First-principles data

Q: What does DFT-r2SCAN give for CuFeSeS (Pmm2) (temperature: 300)?
A: The r2SCAN four-phonon scattering fraction for heat-carrying modes at 300 K is 22 % and the Λ_50 at 300 K (phonon BTE, r2SCAN) is 154.9 nm.